Compound & Case & Functional & Remark & Result \\
\hline
bare Rh(111) & S atom (bonded to H and C, and to 2 Rh of the surface) of intact adsorbed EtSH, coverage 1.01 per nm² & RPBE ΔSCF on r2SCAN+rVV10 geometries & its lab check passed, but had no case like this; at best metastable, as a reacted form is lower & core-level S 2p3/2 binding energy (from the Fermi level, calibrated to one measured line) 164.03 eV \\
gaseous methanethiol (MeSH) & S atom (bonded to H and C), free molecule & HSE06 ΔSCF on r2SCAN+rVV10 geometries & - & core-level S 2p3/2 binding energy (from the vacuum level, calibrated to one measured line) 169.47 eV; core-level S 2p3/2 binding-energy shift (relative to S bonded to 2 H in gaseous H2S) -0.73 eV \\